Computed values

crystal; case; theory; remark; initial-state Ga 1s binding energy relative to the average for gallium in the defect-free film [eV]; change in the atom's initial-state Ga 1s binding energy on introducing the defect [eV]
amorphous InGaZnO₄ generated with a cooling rate of 3 K/ps; "Ga atom (bonded to 4 O; 3.02 Å from the defect) at interstitial H (charge -1; as H on metal; nearest metals Zn at 1.7 Å, Ga at 1.8 Å, Ga at 3.0 Å, Zn at 3.3 Å and Ga at 3.3 Å)"; r2SCAN; "not checked against measurements; a learned potential made the glass; usually not the lowest form at this charge; includes a lasting rearrangement of the glass; without the cell's charged background, about 0.2 eV higher per unit of positive charge; with the core hole its sign may differ"; 0.19; 0.01